DFT results

At the r²SCAN level, cubic Cs<sub>2</sub>YAgF<sub>6</sub> (cesium yttrium silver fluoride) [#225] (+4.5% (110) biaxial strain) shows a minimum optical phonon frequency ω<sub>min</sub> at the Γ point (imaginary modes negative) of 21.83 1/cm, an orientationally averaged electronic relative permittivity ε<sub>r</sub>,∞ of 2.352 and a mean long-wavelength refractive index of 1.534.